trigonal Bi2RaO6 (space group P-31m, No. 162) was studied in LAK, where its E_form equals -1.5 eV per atom. Within r2SCAN meta-GGA, Hf6SnBi2 (space group P-62m) is found to have an E_form of -0.2 eV per atom.